First-principles data

CH2C(C)OH* on Ir(100); RPBE//rev-vdW-DF2 (remark: the same calculation in rev-vdW-DF2 missed its lab check); E_f [CH4(g)/H2O(g)/H2(g) reference] 3.95 eV